Crystal & Space group & Case & Theory & Remark & Result \\
\hline
Ge3Si4 & R-3m & - & optPBE-vdW & doubtful: it includes the strain energy of another functional's geometry & formation energy per atom 0.0 eV atom⁻¹ \\
SrP6 & Fddd & - & DFT (PBEsol) & - & formation energy per atom -0.2 eV atom⁻¹ \\
MgRhPtAu & Pmmm & - & HSE06 hybrid DFT & without LO-TO splitting & highest optical phonon frequency at Γ 268 1/cm \\
BaNiBiO6 & P312 & on the lattice of BaPtBiO6 & r²SCAN+rVV10 & - & magnetic moment 0.1 Bohr magnetons per atom \\